At the HSE06 hybrid DFT level, Br on O's site in amorphous Si2N2O (remark: this method missed its lab check in oxides; a learned potential made the glass; only 2 of 6 sites gave a value) shows a standard deviation over sites of the vertical level above valence band (charge +1 to 0) of 0.18 eV and a standard deviation over sites of the vertical level above valence band (charge -1 to 0) of 0.36 eV.
At the HSE06 hybrid DFT level, a Ni atom occupying a Ga site in a-O0.5714In0.1429Ga0.1429Zn0.1429 (remark: this method missed its lab check; a learned potential made the glass; often inside a band) shows a standard deviation over sites of the vertical level above valence band (charge 0 to -1) of 0.28 eV.
According to HSE06 hybrid DFT, H on N's site in amorphous Si3N4 (remark: this method missed its lab check in oxides; a learned potential made the glass; only 2 of 6 sites gave a value) has a standard deviation over sites of the vertical level above valence band (charge -1 to 0) of 0.30 eV.
According to HSE06 hybrid DFT, Cr on Si's site in amorphous SiO2 (remark: this method missed its lab check; a learned potential made the glass; HSE06 spreads holes too much in silica) has a standard deviation over sites of the vertical level above valence band (charge +2 to +1) of 0.15 eV, a standard deviation over sites of the vertical level above valence band (charge +1 to 0) of 0.09 eV, a standard deviation over sites of the vertical level above valence band (charge 0 to +1) of 0.08 eV, a standard deviation over sites of the vertical level above valence band (charge 0 to -1) of 0.20 eV, a standard deviation over sites of the vertical level above valence band (charge -1 to 0) of 0.16 eV and a standard deviation over sites of the vertical level above valence band (charge -2 to -1) of 0.43 eV.
According to HSE06 hybrid DFT, a Se atom occupying an O site in a-O0.7143Ta0.2857 (remark: this method missed its lab check; a learned potential made the glass) has a standard deviation over sites of the vertical level above valence band (charge +1 to +2) of 0.64 eV, a standard deviation over sites of the vertical level above valence band (charge +1 to 0) of 0.51 eV, a standard deviation over sites of the vertical level above valence band (charge 0 to +1) of 0.26 eV and a standard deviation over sites of the vertical level above valence band (charge -1 to 0) of 0.30 eV.